Computed values

1. orthorhombic LaBTeO5 (Pbca): DFT (r2SCAN) heat of formation -2.52 eV per atom
2. monoclinic TiO (Cm): r2SCAN+U heat of formation -2.55 eV per atom [observed: TiO (cubic, Fm-3m): formation enthalpy -519.7 kJ/mol, or -2.693 eV/atom (298 K)]
3. cubic Cu3SrO4 (Pm-3n): DFT (r2SCAN) heat of formation -1.29 eV per atom
4. orthorhombic Li5VO9P2 (Ibam): r2SCAN+U heat of formation -2.59 eV per atom
5. orthorhombic Rh4BaNaP4 (Cmmm): DFT (r2SCAN) heat of formation -0.94 eV per atom
6. orthorhombic In3NiY2 (Pmm2): DFT (r2SCAN) heat of formation -0.51 eV per atom
7. hexagonal AlMn2C (P63/mmc): DFT (r2SCAN) heat of formation -0.20 eV per atom
8. triclinic C16H4N4Cl4 (P-1): r2SCAN+rVV10 heat of formation 0.12 eV per atom
9. RbGdHgTe3 (Cmcm): r2SCAN+rVV10 heat of formation -1.15 eV per atom
10. tetragonal Ga4PtRh3 (I4/mmm): DFT (r2SCAN) heat of formation -0.65 eV per atom
11. hexagonal In3Rh2Zr3 (P-62m): DFT (r2SCAN) heat of formation -0.70 eV per atom
12. orthorhombic Ga2PdSrGe (Cmcm): DFT (r2SCAN) heat of formation -0.67 eV per atom
13. WFeP (Pnma): DFT (r2SCAN) heat of formation -0.28 eV per atom
14. Rb2SrMnF6 (Fm-3m): r2SCAN+U heat of formation -3.34 eV per atom
15. rhombohedral Au2PtNiBa6 (R3): DFT (r2SCAN) heat of formation -0.47 eV per atom
16. K6NbAs3O (P213): r2SCAN+rVV10 heat of formation -0.97 eV per atom
17. hexagonal Al3AgCa3Ge2 (P-62m): DFT (r2SCAN) heat of formation -0.55 eV per atom
18. orthorhombic NiNdGe2 (Cmcm): DFT (r2SCAN) heat of formation -0.79 eV per atom
19. orthorhombic VUCr2O8 (Cmmm): r2SCAN+U heat of formation -2.64 eV per atom
20. cubic CdPbRb2Br6 (Fm-3m): r2SCAN+rVV10 heat of formation -1.40 eV per atom
21. monoclinic BeNa2RbF6 (C2/c): DFT (r2SCAN) heat of formation -2.83 eV per atom
22. monoclinic Sc4N (C2/c): DFT (r2SCAN) heat of formation -0.78 eV per atom
23. tetragonal Ba2IBrF2 (P4mm): r2SCAN+rVV10 heat of formation -3.35 eV per atom
24. tetragonal Zn2ZrSc2 (P4/mbm): DFT (r2SCAN) heat of formation -0.23 eV per atom